DFT results

formula & case & method & remark & result \\
\hline
single gas-phase pair of neutral He and Rh atoms & lowest-energy electronic solution found, head-on encounter, energy as E$_{CM}$ & scalar-relativistic CCSD(T) & not checked against measurements & turning-point distance for a collision energy of 3000 eV 0.1519 Å \\
gaseous As(SH)2 & name: bis(sulfanyl)arsenic & r2SCAN-D4//ωB97X-D3(BJ) & not checked against measurements & vertical ionization energy 7.51 eV; AIE 7.41 eV; vertical electron affinity (VEA) 0.86 eV; electron affinity (adiabatic) 1.66 eV; first VDE of the corresponding monoanion 1.94 eV \\
gas-phase reaction ZnH2 + H2O → ZnH(OH) + H2 & - & transition-state theory on ωB97M-V//PBE0-D3(BJ) & not checked against measurements; the barrier from the reactants' complex may be much higher & log10 of the rate per molecule in s⁻¹ at a co-reactant partial pressure of 100 Pa and 200 °C -3.8; log10 of the rate per molecule in s⁻¹ at a co-reactant partial pressure of 100 Pa and 300 °C -2.3; log10 of the rate per molecule in s⁻¹ at a co-reactant partial pressure of 100 Pa and 400 °C -1.3 \\
MoCp(CO)2(NO) adsorbed on Mo(110) precovered with 11.4 O per nm² & surface cell area 1.75 nm² & rev-vdW-DF2 & the layer rearranges into a higher form than its reference, and a lower one may exist; the layer has a lower arrangement that the search missed & d$_{min}$(Mo_ads-Mo_surf) 2.93 Å; closest C(ads)–Mo(surf) contact 2.28 Å; closest O(ads)–Mo(surf) contact 2.14 Å; closest N(ads)–Mo(surf) contact 2.00 Å; maximum Mo-C bond length within the adsorbate 2.37 Å; longest intra-adsorbate C-C bond length 1.44 Å \\